DFT results

Within r2SCAN+rVV10, monoclinic C13H17Cl2NO [P21, No. 4] is found to have a ΔE_hull of 164 meV atom⁻¹, an atomization energy per atom of 4.61 eV/atom and a density ρ of 1.43 g/cm³.